With r²SCAN, we obtain for Er₃RhZn₂ (space group P-3m1, no. 164) a G of 39 GPa and an elastic modulus (E) of 101 GPa. With r²SCAN+rVV10, we obtain for CuSb (space group P6₃/mmc, no. 194) a G of 30 GPa and an elastic modulus (E) of 83 GPa. Calculations on AgInLi₂ (space group F-43m, no. 216) with r²SCAN yield a G of 21 GPa and an elastic modulus (E) of 55 GPa. Calculations on Hf9Mo4B (space group P63/mmc) with r²SCAN+rVV10 yield a G of 69 GPa and an elastic modulus (E) of 181 GPa.